First-principles data

* aqueous cleavage of the Si-N bond of SiH-NH at a corner of the cage Si4(NH)6, whose other corners bear H (a cluster model of silicon nitride) by water, associative pathway in pure water, 3 extra explicit H2O: ωB97M-V/C-PCM//B3LYP-D4 (remark: this method missed its lab check; the change with temperature is unreliable; ωB97M-V's Si-N barriers are far below those from measured etch rates) decadic logarithm of the Eyring–Polanyi rate per bond in s⁻¹ at 80 °C in neat water -1.0, decadic logarithm of the Eyring–Polanyi rate per bond in s⁻¹ at 160 °C in neat water 0.0
* gas-phase reaction Mo(EtCp)(CO)2(NO) → Mo(EtCp)(CO)2 + NO: ωB97M-V//PBE0-D3(BJ) (remark: not checked against measurements; unsure, as CCSD(T) disagrees; a ground state's spin is unsure) BDE_298 302.6 kJ/mol, Gibbs free energy change of the reaction at 298 K and 1 bar 251 kJ/mol, Gibbs free energy change of the reaction at 500 K and 1 bar 214 kJ/mol, Gibbs free energy change of the reaction at 700 K and 1 bar 177 kJ/mol